## Ni7Al3 intermetallic (space group C2/m)
r²SCAN results
ρ_calc: 7.37 g/cc
formation energy ΔEcp relative to the most competing phases: 22 meV/atom
atomization energy per atom: 4.78 eV atom⁻¹
N(EF): 0.66 per eV per atom

## CaCu3Co4O12 (space group Im-3)
r²SCAN results
ρ_calc: 6.21 g/cc
formation energy ΔEcp relative to the most competing phases: 12 meV/atom
atomization energy per atom: 4.60 eV atom⁻¹
N(EF): 0.48 per eV per atom

## Zn3MnS4 (zinc manganese sulfide) (space group P3m1)
HSE results
ρ_calc: 3.83 g/cc
formation energy ΔEcp relative to the most competing phases: 9 meV/atom

## AuCu3-type YTl3 (space group Pm-3m)
r²SCAN results
ρ_calc: 11.00 g/cc
formation energy ΔEcp relative to the most competing phases: -21 meV/atom
atomization energy per atom: 2.89 eV atom⁻¹
N(EF): 0.49 per eV per atom

## BiGeTe3 (space group R-3)
r2SCAN+D4 results
ρ_calc: 6.41 g/cc
formation energy ΔEcp relative to the most competing phases: -35 meV/atom

## Ca2Mg5Si8O22F2 (space group C2/m)
r²SCAN results
ρ_calc: 3.01 g/cc
formation energy ΔEcp relative to the most competing phases: -11 meV/atom
atomization energy per atom: 6.13 eV atom⁻¹
experiment: density = 3.018 g/cm³ (fluor-tremolite, 293 K, X-ray)

## Ti2Ga intermetallic (space group P6_3/mmc)
r²SCAN results
ρ_calc: 5.68 g/cc
formation energy ΔEcp relative to the most competing phases: -6 meV/atom
atomization energy per atom: 4.53 eV atom⁻¹
N(EF): 0.70 per eV per atom

## rock-salt HoS
r2SCAN+rVV10 results
ρ_calc: 8.05 g/cc
N(EF): 0.413 per eV per atom

## La4N2Cl (space group P-3m1), no spin
r2SCAN+rVV10 results
ρ_calc: 6.24 g/cc
atomization energy per atom: 5.50 eV atom⁻¹
N(EF): 0.624 per eV per atom

## FeTi4S8 (iron titanium sulfide) (space group C2/m)
r²SCAN results
ρ_calc: 3.57 g/cc
formation energy ΔEcp relative to the most competing phases: -4 meV/atom
atomization energy per atom: 5.04 eV atom⁻¹
N(EF): 0.44 per eV per atom

## Rb2LiAlF6 (rubidium lithium aluminum fluoride) (space group Fm-3m)
r²SCAN results
ρ_calc: 4.02 g/cc
formation energy ΔEcp relative to the most competing phases: 20 meV/atom
atomization energy per atom: 4.64 eV atom⁻¹

## Ba4Zr3O10 (barium zirconium oxide) (space group I4/mmm)
r²SCAN results
ρ_calc: 6.10 g/cc
formation energy ΔEcp relative to the most competing phases: 0 meV/atom
atomization energy per atom: 6.66 eV atom⁻¹

## Mn2FeGa3 intermetallic (space group Cmce)
r²SCAN results
ρ_calc: 7.58 g/cc
formation energy ΔEcp relative to the most competing phases: 6 meV/atom
atomization energy per atom: 3.47 eV atom⁻¹
N(EF): 0.28 per eV per atom

## HfVSi (hafnium vanadium silicide) (space group I4/mmm), NM calculation
r²SCAN results
ρ_calc: 8.99 g/cc
atomization energy per atom: 6.00 eV atom⁻¹
N(EF): 0.458 per eV per atom

## Ca4MgGa8O17 (calcium magnesium gallium oxide) (space group C2), NM calculation
r2SCAN+U results
ρ_calc: 4.97 g/cc

## rock-salt YN (space group Fm-3m)
r²SCAN results
ρ_calc: 5.83 g/cc
formation energy ΔEcp relative to the most competing phases: -334 meV/atom
atomization energy per atom: 6.41 eV atom⁻¹
experiment: density = 5.9 g/cm³, cohesive energy = 1197 kJ/mol (heats of formation)

## RbLaSe2O6 (space group C2/c)
r2SCAN+rVV10 results
ρ_calc: 4.61 g/cc
formation energy ΔEcp relative to the most competing phases: -4 meV/atom
atomization energy per atom: 4.71 eV atom⁻¹

## Ba4Nb2O9 (barium niobium oxide) (space group P321)
r²SCAN results
ρ_calc: 5.64 g/cc
formation energy ΔEcp relative to the most competing phases: -29 meV/atom
atomization energy per atom: 6.27 eV atom⁻¹

## ilmenite SnCdO3
r²SCAN results
ρ_calc: 7.13 g/cc
formation energy ΔEcp relative to the most competing phases: 1 meV/atom
atomization energy per atom: 4.21 eV atom⁻¹
experiment: SnCdO3 (perovskite type, Pnma): density = 7.615 g/cm³ (X-ray cell volume)

## NbVSi4 (niobium vanadium silicide) (space group P2)
r²SCAN results
ρ_calc: 5.21 g/cc
formation energy ΔEcp relative to the most competing phases: 30 meV/atom
atomization energy per atom: 5.43 eV atom⁻¹
N(EF): 0.44 per eV per atom

## RhPdSb (rhodium palladium antimonide) (space group P4/nmm)
r²SCAN results
ρ_calc: 10.41 g/cc
formation energy ΔEcp relative to the most competing phases: -20 meV/atom
atomization energy per atom: 4.47 eV atom⁻¹
N(EF): 0.16 per eV per atom

## MnFe2Co3 intermetallic (space group P4/mmm)
r²SCAN results
ρ_calc: 8.25 g/cc
formation energy ΔEcp relative to the most competing phases: 2 meV/atom
atomization energy per atom: 4.68 eV atom⁻¹
N(EF): 0.15 per eV per atom

## Ni8PdS8 (space group Fm-3m)
r²SCAN results
ρ_calc: 5.34 g/cc
formation energy ΔEcp relative to the most competing phases: 23 meV/atom
atomization energy per atom: 4.27 eV atom⁻¹
N(EF): 0.90 per eV per atom

## Cl (space group Cmce)
rev-vdW-DF2 results
ρ_calc: 2.28 g/cc
formation energy ΔEcp relative to the most competing phases: -205 meV/atom
experiment: density = 2030 kg/m³ (solid, solid at low temperature)